We ran DFT-PBE on cubic LiReO4 [P-43m, no. 215] and found that its energy of formation is -1.87 eV per atom. Experiment gives LiReO4 (phase not stated) a formation enthalpy of -253.4 kcal/mol (298 K).

We ran r2SCAN+U+rVV10 on monoclinic MnGeO3 and found that its theoretical band gap is 1.54 eV.

We ran DFT-r2SCAN on orthorhombic Cr3GeC [Cmcm, no. 63] and found that its largest atomic moment is 1.99 μB, its magnetisation is 0.00 T, its size of the spin polarisation at Fermi level is 0.0 % and its lead of parallel spins over the best other order is -115 meV per magnetic atom.

When PbMgBr4 [I41/a] is calculated with r2SCAN+rVV10, the density is 5.04 g/cm³, the energy above competing phases is 59 meV/atom and the cohesive energy is 3.13 eV/atom.

We ran DFT-r2SCAN on hexagonal AgSn [P63/mmc, no. 194] and found that its volume is 23.1 Å³ per atom.

When Cr2CF2 [R3m] is calculated with r2SCAN+rVV10, the net moment is 0.00 μB per atom.

When MgRuSn4 [I4/mcm] is calculated with DFT-PBE, the shear modulus is 49 GPa and the Young's modulus is 121 GPa.

We ran DFT-r2SCAN on ScMg5Au4 [R-3m] (no spin) and found that its bulk modulus is 81 GPa.